Relaxed structures from a DFT study of SiH3SiH2 adsorbed on Ni/Si-terminated NiSi(010) (axes b < a < c)

They can include metastable forms and reference structures, such as a clean host or a free molecule. Learned potentials proposed many of the starting structures, and made any amorphous part.

A slab (H5Ni40Si42), relaxed in rev-vdW-DF2 with the first 32 atoms held:
87
Lattice="11.2008 0 0 -5.6004 10.3126 0 0 0 22.5" pbc="T T F"
Ni 1.742 0.04 6
Ni 7.342 0.04 6
Si -0.473 0.931 6
Si 5.128 0.931 6
Ni 1.058 2.618 6
Ni 6.659 2.618 6
Si 3.273 3.509 6
Si 8.873 3.509 6
Ni 1.742 5.196 6
Ni 7.343 5.196 6
Si -0.473 6.087 6
Si 5.128 6.087 6
Ni 1.058 7.774 6
Ni 6.659 7.774 6
Si -2.328 8.666 6
Si 3.273 8.666 6
Si 2.328 1.647 7.682
Si 7.928 1.647 7.682
Ni -1.058 2.538 7.682
Ni 4.542 2.538 7.682
Si 0.473 4.225 7.682
Si 6.073 4.225 7.682
Ni -1.742 5.117 7.682
Ni 3.858 5.117 7.682
Si -3.273 6.803 7.682
Si 2.328 6.803 7.682
Ni -1.058 7.695 7.682
Ni 4.542 7.695 7.682
Si 0.473 9.382 7.682
Si 6.073 9.382 7.682
Ni -1.742 10.273 7.682
Ni 3.858 10.273 7.682
Si -0.434 0.924 9.325
Si 5.132 0.945 9.343
Si 8.835 3.537 9.319
Ni 7.339 5.214 9.34
Si -0.483 6.095 9.346
Ni 1.045 7.777 9.334
Si 3.238 8.683 9.325
Ni 1.76 0.057 9.373
Ni 7.325 0.07 9.405
Ni 1.091 2.63 9.387
Ni 6.65 2.64 9.36
Si 3.286 3.509 9.356
Ni 1.752 5.197 9.351
Si 5.14 6.057 9.359
Ni 6.651 7.777 9.359
Si -2.342 8.668 9.352
Ni -1.06 2.55 10.893
Si 0.442 4.264 11.004
Ni -1.754 5.13 11.038
Si 2.348 6.776 11.012
Ni -1.106 7.684 11.032
Ni 4.521 7.688 10.952
Si 0.461 9.309 11.03
Si 6.027 9.383 11.01
Ni -1.714 10.283 11.037
Ni 3.864 10.298 10.993
Si 2.382 1.674 11.093
Si 7.927 1.72 11.084
Ni 4.557 2.537 11.055
Si 6.114 4.212 11.079
Ni 3.892 5.08 11.067
Si -3.311 6.761 11.065
Ni 7.396 0.041 12.498
Ni 1.683 0.082 12.54
Ni 1.001 2.691 12.524
Si -0.439 0.945 12.635
Si 5.323 0.872 12.59
Si 8.955 3.454 12.646
Ni 1.705 5.251 12.567
Ni 1.093 7.779 12.569
Ni 6.599 7.813 12.552
Si 3.235 8.61 12.642
Si -2.477 8.662 12.612
Ni 7.347 5.192 12.737
Si -0.407 6.08 12.686
Si 5.136 6.111 12.657
Si 3.155 3.54 12.771
Ni 6.678 2.707 12.869
H 4.338 1.02 13.912
Si 4.787 2.642 14.209
H 7.724 5.513 14.336
Si 6.939 4.133 14.729
H 5.794 4.684 15.539
H 4.65 2.359 15.68
H 7.867 3.481 15.703
